Simulation summary

We ran DFT-r2SCAN on Ti3C2V (space group P63/mmc) and found that its formation energy is -0.62 eV/atom. When NbMo4 (space group R-3m) is calculated with RPA@r2SCAN, the formation energy is -0.09 eV/atom. We ran DFT-r2SCAN on Mg2RhAl3 (space group R-3m) and found that its formation energy is -0.46 eV/atom. We ran DFT-HSE06 on ScAu5 (space group P-62m) and found that its formation energy is -0.40 eV/atom. We ran SOGGA11 on Fr2LuInI6 (space group Fm-3m) and found that its formation energy is -1.22 eV/atom. We ran DFT-HSE06 on HfNb2WN4 (space group Pmm2) (remark: doubtful: it includes the strain energy of another functional's geometry) and found that its formation energy is -1.08 eV/atom. When Nb9Fe2Ru (space group C2/m) is calculated with PET-OMat-S (machine-learned potential), the formation energy is -0.04 eV/atom. When Cu6Al2B (space group Fm-3m) is calculated with DFT-HSE06 (remark: doubtful: it includes the strain energy of another functional's geometry), the formation energy is 0.07 eV/atom. When BaAgAuTe2 (space group Cmme) is calculated with optPBE-vdW, the formation energy is -0.73 eV/atom. When CoFBr (space group P21/m) is calculated with r2SCAN+rVV10, the formation energy is -1.49 eV/atom. When Zr2Ti2Pd3PtSi4 (space group Fmm2) is calculated with DFT-r2SCAN, the formation energy is -0.84 eV/atom. When Ag3CoAl4 (space group P4/mmm) is calculated with MACE-MPA-0 (machine-learned potential), the formation energy is -0.17 eV/atom.